## Ge1 N2 Zn1 (P3m1)
PBEsol results
remark: doubtful
Ge-site bond distance averaged over the first neighbor shell: 1.796 angstrom